DFT results

According to MACE-MPA-0+D3(BJ) (machine-learned potential), a S-on-N substitution (site 2 of 4) in scandium aluminum nitride (Sc5AlN6) [P2/m, monoclinic] (on 1 of 12 sublattice sites) has a substitution energy of 1.31 eV.
According to PBE+D3(BJ), Mo substituting for W (site 2 of 2) in TaNbW2S8 [Pmm2] (1 in 4) has a substitution energy of -0.16 eV.
According to DFT (LDA), a Hg-on-Ga substitution in gallium aluminum arsenide (Ga2AlAs3) [Imm2, orthorhombic] (on 1 of 10 sublattice sites) (remark: doubtful: it includes the strain energy of another functional's geometry) has a substitution energy of 1.46 eV.
According to DFT-PBEsol, an As-on-Si substitution in WGeSi [I4mm, tetragonal] (on 1 of 9 sublattice sites) has a substitution energy of 0.94 eV.
According to DFT-r2SCAN, a Ta-on-Sc substitution in ScHf5 intermetallic [P-62m, hexagonal] (on 1 of 6 sublattice sites) (remark: doubtful: it includes the strain energy of another functional's geometry) has a substitution energy of 0.60 eV.
At the DFT (LDA) level, a P-on-O substitution (site 2 of 4) in ordered Mg0.25Zn0.75O [P3m1, trigonal] (on 1 of 16 sublattice sites) (remark: doubtful: it includes the strain energy of another functional's geometry) shows a substitution energy of 5.31 eV.
At the DFT-PBEsol level, P substituting for S (site 1 of 3) in NbWS3Te [P3m1] (1 in 12) (remark: doubtful: it includes the strain energy of another functional's geometry) shows a substitution energy of 1.84 eV.
According to optB88-vdW, an As-on-Te substitution in 2H-MoTe2 [P63/mmc, hexagonal] (on 1 of 16 sublattice sites) (remark: doubtful: it includes the strain energy of another functional's geometry) has a substitution energy of 0.64 eV.
According to PBE+D3, N substituting for O (site 2 of 3) in theta-Al2O3 [C2/m] (1 in 18) (remark: doubtful: it includes the strain energy of another functional's geometry) has a substitution energy of 4.90 eV.
According to DFT-PBEsol, Pt substituting for Ni in NiIn2 [I4/mcm] (1 in 8) has a substitution energy of -0.76 eV.
According to DFT-PBE, a Sb-on-P substitution in filled skutterudite LaOs4P12 [Im-3, cubic] (on 1 of 24 sublattice sites) (remark: doubtful: it includes the strain energy of another functional's geometry) has a substitution energy of 1.81 eV.
At the DFT-PBE level, a Sn-on-Ga substitution in lutetium gallium aluminum oxide (LuGaAl2O6) [R3, rhombohedral] (on 1 of 4 sublattice sites) (remark: doubtful) shows a substitution energy of 2.54 eV.
At the MACE-MPA-0 (machine-learned potential) level, a Zn-on-Al substitution in ordered Ga0.75Al0.25Sb0.5As0.5 [P-4m2, tetragonal] (on 1 of 4 sublattice sites) shows a substitution energy of 0.21 eV.
At the MACE-MPA-0 (machine-learned potential) level, a Sc-on-Zr substitution (next to 2 Al, 3 Pb and 6 Zr) in Zr4AlPb intermetallic [P-6m2, hexagonal] (on 1 of 24 sublattice sites) shows a substitution energy of -0.13 eV.
At the DFT-PBEsol level, a Pt-on-Ir substitution in C15 CaIr2 (on 1 of 16 sublattice sites) shows a substitution energy of -0.81 eV.
At the DFT-PBEsol level, a Sn-on-Al substitution in GaAlNAs [R3m, rhombohedral] (on 1 of 7 sublattice sites) shows a substitution energy of 0.66 eV.
At the DFT-r2SCAN level, a Ga-on-Si substitution in ordered Ge0.5Si0.5O2 [Cmmm, orthorhombic] (on 1 of 8 sublattice sites) shows a substitution energy of 4.35 eV.
At the SevenNet-l3i5 (machine-learned potential) level, a P-on-N substitution (next to 6 Mo) in ordered W0.25Mo0.75N [P-3m1, trigonal] (on 1 of 16 sublattice sites) shows a substitution energy of 0.62 eV.
According to DFT-PBEsol, a Ge-on-As substitution in B2AlAsSb2 [P3m1, trigonal] (on 1 of 4 sublattice sites) has a substitution energy of 1.05 eV.
At the DFT-r2SCAN level, a Pb-on-Sb substitution in a sheet of Bi4Sb2Te9 (on 1 of 4 sublattice sites) (remark: doubtful: it includes the strain energy of another functional's geometry) shows a substitution energy of -0.18 eV.
According to DFT-PBE, B substituting for Ga (site 2 of 2) in GaAl2N3 [P3m1] (1 in 8) has a substitution energy of 0.32 eV.
At the DFT-PBEsol level, C substituting for N in ZrMoN2 [P-6m2] (1 in 18) shows a substitution energy of 0.91 eV.
According to PBE+D3(BJ), an As-on-S substitution (site 1 of 3) in hafnium zirconium sulfide (Hf2ZrS6) [P-3m1, trigonal] (on 1 of 24 sublattice sites) has a substitution energy of 2.78 eV.
At the PET-OMAD-S (machine-learned potential) level, a P-on-N substitution (next to 2 Nb and 4 Ta) in ordered Ta0.5Nb0.5N [Pmm2, orthorhombic] (on 1 of 16 sublattice sites) shows a substitution energy of 2.83 eV.